DFT results

## amorphous indium gallium zinc oxide with an atomic ratio of In:Ga:Zn = 4:1:1, O atom (bonded to 4 In; 3.77 Å from the defect) at interstitial H (charge -1; as a hydroxyl; nearest metals Zn at 2.4 Å, In at 2.6 Å, In at 2.7 Å, In at 3.0 Å and In at 3.3 Å)
r²SCAN results
remark: such values missed their lab check; a learned potential made the glass; metals trap two of the electrons, and in HSE06 such forms are almost never as stable as charge +1; includes a lasting rearrangement of the glass
¹⁷O quadrupolar coupling constant C_Q: -0.93 MHz
asymmetry η$_{Q}$ of the quadrupole coupling tensor: 0.66

## beta-Si$_{3}$N$_{4}$ in P6$_{3}$/m, ($\mathrm{Mg_{Si}}$–$\mathrm{C_{Si}}$) defect complex, in its lowest form at each charge
HSE results
remark: the supercell may bias an open shell's anisotropy; not checked against measurements
lowest of the three principal elastic dipole components, charge -1, Fermi level pinned to the VBM (positive = lattice dilation): -1.0 eV
middle of the three eigenvalues of the elastic dipole P, charge state q = -1, Fermi level pinned at the VBM, P > 0 for expansion: 2.0 eV
P$_{1}$ in the -1 charge state for E$_{F}$ = E$_{v}$ (elastic dipole principal values ordered P$_{1}$ ≥ P$_{2}$ ≥ P$_{3}$, positive for dilatation of the crystal): 21.5 eV

## α-cristobalite SiO$_{2}$(101) surface with 4.9 single silanol groups per nm², intact adsorbed Sc(MeCp)3, coverage 0.61 per nm²
r2SCAN on r2SCAN+rVV10 geometries results
remark: partly dissociated, with a bond stretched by over 18%
adsorption-induced vacuum level shift ΔE$_{vac}$ (relative to the surface without adsorbate): -0.12 eV

## clean (10$\bar{1}$0)-oriented AlN surface, C atom (in C9H24HfN3; bonded to 3 H and C; one of 3 alike) of reacted Hf(NEtMe)4 (split into C9H24HfN3 (on Al and N) and C3H8N (on Al)), coverage 0.59 per nm²
PBEsol ΔSCF on r2SCAN+rVV10 geometries results
remark: not checked against measurements; other products may be lower
C 1s photoelectron peak shift on the binding-energy scale, taking C bonded to 3 H and one C in vapor-phase TEMAH as zero: 0.01 eV